Simulation summary

Ga6ScAlO12 (R-3) by GFN1-xTB (tight binding) -> B0 130 GPa